* HfCr2N in Immm, no. 71: PBEsol (remark: doubtful) volume 12.6 Å³ per atom
* YUBi2 in P4/mmm, no. 123: LDA magnetic moment per atom 0.65 Bohr magnetons per atom
* ScF3 in Pm-3m, no. 221, under uniaxial strain of -3% in the [110] direction, other dimensions fixed: GW (G0W0@LDA) calculated electronic band gap 11.31 eV
* RhSn2 in Fm-3m: r²SCAN E_form -0.40 eV atom⁻¹
* CeIrAl4Ga2 in P4/mmm, no. 123, at p = 3 GPa: r2SCAN-L mean density of states in a window of roughly ±0.2 eV centred on E_F 0.831 states/eV per atom
* V2Cu in Fmmm, no. 69: HSE06 mean density of states in a window of roughly ±0.2 eV centred on E_F 0.515 states/eV per atom, average electron speed at the Fermi level 4.955 10⁵ m/s
* TiAu2In in P4/mmm, no. 123: r²SCAN ρ 12.56 g/cm³, average distance from each atom to its closest neighbor 2.862 Å, cell length a 3.107 Å, unit-cell edge length c 7.626 Å, avg. NN distance at the In site (12 neighbors) 3.041 Å
* CaSiF6 in R-3, no. 148, [0001] axis strained uniaxially by -1%: r²SCAN (remark: doubtful: it relaxed to a cell whose proportions differ from the given one's by over 8%) volume 13.2 Å³ per atom
* Ni3Cu2 in R-3m, no. 166: HSE06 calculated electronic band gap 0.00 eV
* Zn7S3Te4 in R3m, no. 160: SevenNet-0 (machine-learned potential) E_form -0.56 eV atom⁻¹
* MnFe5CoNi in Immm: PBEsol cell length a 5.550 Å, cell length b 5.622 Å, unit-cell edge length c 5.624 Å, ρ 8.551 g/cm³, average distance from each atom to its closest neighbor 2.424 Å, shortest Fe nearest-neighbour distance 2.424 Å
* Fe5Ga2Si in I4/mmm: PBEsol mean density of states in a window of roughly ±0.2 eV centred on E_F 0.721 states/eV per atom, spin polarization P close to the Fermi level 51.52 %, maximum site-projected spin moment 2.127 μ_B
* YGe2 in I41/amd, -2% biaxial strain in the (001) plane: BLYP mean density of states in a window of roughly ±0.2 eV centred on E_F 0.361 states/eV per atom
* Ta2Co3Cu in R-3m, no. 166: HSE06 calculated electronic band gap 0.00 eV
* Co2PdCu2 in C2/m, spins parallel: AM05 magnetic moment per atom 0.68 Bohr magnetons per atom
* TiIrO4 in Cmmm, no. 65: r²SCAN mean density of states in a window of roughly ±0.4 eV centred on E_F 0.360 states/eV per atom, energy relative to the ordered I41md structure -5.487 meV atom⁻¹
* Hf6WSi in Pm-3, no. 200: PBEsol min. optical phonon freq. at Γ (imag. as negative) -35.90 cm-1
* Ge2H8N2 in P2_1/c, no. 14: HSE06+BSE binding energy E_bind of the lowest momentum-direct exciton 0.870 eV, energy of the first bright exciton 3.326 eV, real part of the complex refractive index at 589 nm with excitonic effects 1.969
* VW3N5 in Cm, no. 8: r²SCAN mean density of states in a window of roughly ±0.2 eV centred on E_F 0.449 states/eV per atom
* LiMg2AlSe4 in I-4, no. 82: HSE12+SOC (remark: without LO-TO splitting) highest-frequency Γ mode without LO–TO splitting 387 cm-1
* SrCaPd2Cd4Si2 in C2, no. 5: HSEsol mean density of states in a window of roughly ±0.2 eV centred on E_F 0.386 states/eV per atom
* IBr3 in P-1, no. 2: r2SCAN+D3(BJ) calculated electronic band gap 1.25 eV
* NbV4Ni in F-43m, no. 216: AM05 mean density of states in a window of roughly ±0.2 eV centred on E_F 1.408 states/eV per atom
* SrPdSe in I4_1md, no. 109: PET-OMat-S (machine-learned potential) min. optical phonon freq. at Γ (imag. as negative) 52.20 cm-1